Computed values

crystal, space group, functional, lattice thermal conductivity along the least conductive direction at 300 K (r2SCAN+U) [W/(m K)], maximum-to-minimum directional phonon thermal conductivity ratio at 300 K from r²SCAN+U, r2SCAN+U average phonon linewidth-to-frequency ratio at 300 K [%], "four-phonon contribution to the total scattering rate of heat-carrying phonons at 300 K (BTE, r2SCAN+U) [%]", largest principal value of the r2SCAN+U BTE lattice thermal conductivity tensor at 300 K [W/(m K)], "thermal-conductivity-weighted median phonon mean free path Λ_50 at 300 K (Boltzmann transport, r2SCAN with Hubbard U) [nm]"
orthorhombic YCoO3, Pnma, r2SCAN+U, 10.63, 1.0, 1.2, 4, 11.02, 68.1